Calculated properties

CdSnZn2O4 (Pm), neutral Zn vacancy (VZn) (site 1 of 2), 32-atom cell, from the pure elements; vdW-DF-cx (remark: doubtful: a label or description may not fit the structure that was computed); defect formation energy: 4.17 eV
Sc6Sn2O, (0001) slab, about 10 Å thick (on the ordered crystal's own axes), with Ga for the outermost Sc; optB88-vdW; work function φ: 4.10 eV
YScInN3 (Pmmn), (010) surface, 4.7 Å film; DFT-HSE06; CBM depth below vacuum: 1.91 eV
WFePt2 (P4/mmm), substitutional Mo impurity at the W site (MoW), 1 in 8; DFT-PBEsol; substitutional energy: -0.19 eV
L12 PtNi3 (Pm-3m), (311) surface, 4.3 Å film; HISS (remark: doubtful: it includes the strain energy of another functional's geometry); surface energy: 1.62 J m⁻²
SrPbSe2 (P4/mmm), (110) surface, 9.2 Å film; r2SCAN+SOC (remark: doubtful: it includes the strain energy of another functional's geometry); surface energy: 0.28 J m⁻²
MoRu4Al3 (I4/mmm), Ag substituting for Ru, 1 in 16; DFT-r2SCAN; cell parameter a: 4.275 Å; unit cell dimension c: 12.06 Å; average distance from the dopant site to its 8 nearest neighbors: 2.695 Å; volume change per atom: 0.955 %
FrKCl2 (R-3m), (11-20) surface, 4.7 Å film; r2SCAN+D3(BJ); computed energy band gap: 5.16 eV
Ag3TeSe3Br (R3m), substitutional P impurity at the Se site (PSe), 1 in 12; r2SCAN+SOC (remark: doubtful); computed maximum gap around the Fermi energy: 0.556 eV
Ba2Ir3O9 (I23); DFT (LDA); electronic DOS in a window of about ±0.4 eV centered on the Fermi energy: 0.544 states/eV per atom
HfZrTiS6, substitutional Cl impurity at the S site (ClS) (next to 2 Hf and 1 Zr) in a sheet, 8.33% Cl; r2SCAN+rVV10 (remark: doubtful); net magnetic moment of the simulation cell (spin only): 0.336 Bohr magnetons; largest single-site spin moment (m_max): 0.138 Bohr magnetons
NbOsSb (F-43m), neutral Os interstitial, 24-atom cell; WC (remark: doubtful: the moment doesn't fit the electron count, so bands are partly filled on this k-mesh); net magnetic moment of the simulation cell (spin only): 1.665 Bohr magnetons; largest single-site spin moment (m_max): 0.159 Bohr magnetons
In8Al, (100) slab, about 10 Å thick; DFT-PBEsol; work function φ: 3.85 eV
HfTi7Al2N6 (P3m1); DFT-PBEsol; incompressibility: 210 GPa
Pt2Ag5, (100) slab, about 9 Å thick ({310} on the underlying cubic axes), with Au for the outermost Ag; DFT (LDA) (remark: doubtful); electronic DOS in a window of about ±0.2 eV centered on the Fermi energy: 0.339 states/eV per atom
dicalcium cuprate (Immm), substitutional Na impurity at the Ca site (NaCa), 1 in 10; DFT-r2SCAN; cell parameter a: 3.257 Å; unit cell dimension b: 3.766 Å; unit cell dimension c: 12.04 Å; average distance from the dopant site to its 7 nearest neighbors: 2.517 Å; volume change per atom: -0.639 %
Pt9In2Bi (P4/mmm), substitutional Sn impurity at the Bi site (SnBi), 1 in 4; DFT-r2SCAN; electronic DOS in a window of about ±0.4 eV centered on the Fermi energy: 0.490 states/eV per atom
Ba2Ag6In (P-3m1); DFT-PBEsol; heat of formation: -0.18 eV per atom
Al3AsSb2 (P63mc), (10-10) surface, 7.3 Å film; HSEsol; ionization potential (IP): 5.31 eV
CsGeO6I (P312), neutral H interstitial, 27-atom cell, from the pure elements; BLYP (remark: doubtful: it includes the strain energy of another functional's geometry); defect formation energy: -0.59 eV
Cu2GeS2Se (Imm2), substitutional Sb impurity at the Ge site (SbGe), 1 in 5; r2SCAN+D3(BJ)-ATM; electronic DOS in a window of about ±0.4 eV centered on the Fermi energy: 0.231 states/eV per atom
Cu4Zn2SiGeSe6Te2 (Pm); DFT-HSE06 (remark: doubtful: it includes the strain energy of another functional's geometry); Cu2ZnSiSe3Te–Cu2ZnGeSe3Te mixing energy (Cm endmembers as reference): 0.636 meV/atom
LaCuGe2 (Cmcm); PET-MAD-S 1.6 (machine-learned potential); atomic volume: 20.0 Å3/atom
Ta2VFe (Fm-3m), (110) surface, 4.3 Å film; MS0; work function φ: 4.47 eV
Bi2Sb2S3Se3 (Pmc21), 2D sheet, 2 layers; r2SCAN+D3(BJ); cleavage energy: 0.52 J m⁻²
YScAg4 (P4/mmm), (110) surface, 10.1 Å film; DFT-PBEsol; work function φ: 3.86 eV
thallium trichlorostannate (R3c), neutral Tl vacancy (VTl), 30-atom cell; DFT-r2SCAN (remark: doubtful: it relaxed to a cell whose proportions differ from the given one's by over 8%); net magnetic moment of the simulation cell (spin only): 0.778 Bohr magnetons; largest single-site spin moment (m_max): 0.183 Bohr magnetons
Sc2IrAl (P4/mmm), (110) surface, 9.3 Å film; DFT-r2SCAN; work function φ: 4.01 eV
D022 titanium trialuminide (I4/mmm), substitutional Pd impurity at the Al site (PdAl) (site 2 of 2), 1 in 27; r2SCAN+SOC; electronic DOS in a window of about ±0.4 eV centered on the Fermi energy: 0.505 states/eV per atom
B1 lead sulphide, (110) surface, 6.3 Å film; DFT (LDA) (remark: doubtful); work function φ: 4.60 eV [lab value: PbS (Fm-3m): work function 4.8 eV]
Yb3Pt4 (R-3), substitutional Au impurity at the Pt site (AuPt) (site 1 of 3), 1 in 16; DFT-PBEsol; substitutional energy: 0.27 eV
Pt3Pd7 (P-1), Au substituting for Pd (site 1 of 4), 1 in 21; HISS; electronic DOS in a window of about ±0.4 eV centered on the Fermi energy: 0.998 states/eV per atom